First-principles data

## gas-phase reaction NbF4(OEt) → NbF4 + OEt
PBE0-D3(BJ) results
remark: not checked against measurements
bond dissociation enthalpy at 298 K: 366.0 kJ/mol
reaction entropy at 298 K and 1 bar: 175 J/(mol K)

## porous OSG (SiCOH) with CH3/Si = 2/3 (Si27C18O45H54 cell), reaction Si-O + HCl → Si-Cl + H-O of one molecule with one Si-O bond, scissile bond of 1.64 Å chosen to give a low-energy transition structure, attacked Si center bearing 3 O and 1 C, departing O 2-fold coordinated by Si with a bond angle of 133°
r²SCAN+rVV10 results
remark: this method missed its lab check on reaction energies; the glass is a bond-switching model
free energy of reaction (each gas at 1 bar, 25 °C): 0.58 eV
free energy of reaction (each gas at 1 bar, 400 °C): 1.12 eV
free energy of reaction (each gas at 1 bar, 900 °C): 1.80 eV

## reaction N2H4* → 2 NH2* on Ru(0001) precovered with 1.3 PhEt per nm², 1.59 nm² cell, PhEt: ethylbenzene
rev-vdW-DF2 results
remark: not checked against measurements
reaction energy (each species adsorbed separately): -1.70 eV

## vacancy of Se beside a vacancy of Se across the layer in free-standing monolayer GeSe (puckered)
HSE06 results
remark: the same atoms are lower as another defect; not checked against measurements
binding energy (positive if they attract) (between neutral defects): 0.53 eV

## gas-phase dissociation ZrCl3(NHtBu) → ZrCl3 + NHtBu
ωB97M-V//ωB97X-D3(BJ) results
remark: not checked against measurements
bond dissociation energy at 0 K: 4.15 eV

## OH-terminated amorphous SiO2 (4.1 OH nm⁻²), reaction [C2H5O]* + MoOCl4 → Cl* + [C2H5O]MoOCl3 at a full inhibitor layer of ethanol (bound by EtOH + OH* → C2H5O* + H2O; 3.4 per nm²), less one molecule per cell,, surface cell area 1.45 nm²
optB88-vdW//r²SCAN+rVV10 results
remark: not checked against measurements; one patch of a glass that a learned potential made; the slab has a lower form
transition-state energy (relative to the separated reactants): 0.29 eV
activation barrier (from the adsorbed state): 1.37 eV
reaction energy (from the separated reactants to the adsorbed products): -0.54 eV
reaction energy (from the separated reactants to the separated products): 0.15 eV

## bare β-Si3N4(10-10), recoil ejection of N from the surface, single trajectory, topmost N bonded to 2 Si atoms of the slab and given 10.2 eV of kinetic energy along the outward normal, 1.32 nm² supercell, T = 0 K
r²SCAN molecular dynamics results
kinetic energy of the N along the normal (at 60.62 fs): 1.00 eV

## interstitial oxygen impurity at the 61.9° asymmetrical (1 -5 5)/(-7 -1 1) boundary (Σ = 17) in CoSi2 (fluorite structure), number 70 of 77 candidate sites, most stable first, ranked by a machine-learned force field, solute areal density 0.99 nm⁻²
r2SCAN results
remark: not checked against measurements; may depend on the cell's size
segregation energy from its most stable site in bulk CoSi2 (negative if bound): 0.77 eV

## a-InGaZnO (In:Ga:Zn = 1:2:1), O atom (neighbours Ga at 1.81 Å (which has 4 O), In at 2.10 Å (5 O), In at 2.19 Å (6 O); 2.87 Å from the defect) at an O vacancy (charge +2; the missing O was bonded to 1 In, 1 Ga and 1 Zn; nearest metals Zn at 2.1 Å, Ga at 2.7 Å, In at 2.9 Å, Zn at 3.4 Å and Ga at 3.5 Å), broadening = 1 eV, energy calibrated to expt. ZnO peak
r²SCAN with a full core hole results
remark: not checked against measurements; a learned potential made the glass; includes a lasting rearrangement of the glass
peak cross-section of the O K-edge absorption (1st of 3 peaks): 1.00 Mb
peak cross-section of the O K-edge absorption (2nd of 3 peaks): 0.92 Mb
peak cross-section of the O K-edge absorption (3rd of 3 peaks): 0.34 Mb

## C11b WSi2 with Cl substituted on W sites at the (103)[010] symmetric tilt grain boundary, solute coverage of one atom per 1.00 nm²
RPBE results
remark: not checked against measurements
segregation energy from a substitutional site in bulk WSi2 (negative if bound) (most stable site): -1.24 eV

## the aqueous oxidation of the Si-Si bond of SiF3-SiH3 (a cluster model of silicon) by HO2⁻, 3 further explicit waters, etchant at 1 mol/L, multistep oxidation
ωB97M-V/SMD//B3LYP-D4 results
remark: this method missed its lab check
Gibbs energy barrier at 25 °C (largest rise from the reactants or any minimum reached first): 66.2 kJ/mol
log10 of the Eyring rate per bond in s⁻¹ (25 °C, 1 mol/L of etchant): 1.2

## CH3N(CH)CH2CN(CH2)CH3* on Co(0001)
r²SCAN+rVV10//rev-vdW-DF2 results
remark: the same calculation in rev-vdW-DF2 missed its lab check; its magnetic state may differ from rev-vdW-DF2's
formation energy (against CH4(g), NH3(g) and H2(g)): 7.29 eV

## (111) surface of iridium with 25% of its fcc hollows occupied by oxygen in a 2×2 superstructure, F atom (bonded to Ir of the surface; one of 2 alike) of reacted F2 (split into 2 × F (on Ir)), areal coverage of 0.98 per square nanometer
RPBE ΔSCF on r²SCAN+rVV10 geometries results
remark: not checked against measurements; other products may be lower
core-level F 1s binding-energy shift (relative to F bonded to F in gaseous F2, after adding the adsorbate-free surface's work function): -9.28 eV

## OH-terminated amorphous Al2O3 (7.2 OH nm⁻²), reaction O-[C4H12NSi]* + MoCp2H2 → O-MoH(C5H5)2* + [C4H12NSi]H (MoCp2H2 = bis(cyclopentadienyl)dihydridomolybdenum) at a full inhibitor layer of bis(dimethylamino)dimethylsilane (bound by SiMe2(NMe2)2 + H* → SiC4H12N* + C2H7N; 1.8 per nm²), surface cell area 1.11 nm²
r²SCAN+rVV10 results
remark: not checked against measurements; one patch of a glass that a learned potential made; the separated products may be too high; the slab has a lower form
reaction energy (from the separated reactants to the separated products): 2.07 eV

## IrHCl3 → IrHCl2 + Cl (gas phase)
PBE0-D3(BJ)//ωB97X-D3(BJ) results
remark: not checked against measurements
bond dissociation energy at 0 K: 2.46 eV

## a free-standing (100) film of 6 cation layers cut from antipolar orthorhombic (Pbca) ZrO2, indexed on a 10.1 × 5.3 × 5.1 Å cell, at -3% biaxial strain, bare
r²SCAN+rVV10 results
remark: the same calculation in HSE06 missed its lab check; the k-mesh can miss a band edge
ionisation energy (from the bulk band edge, mean of both faces): 8.00 eV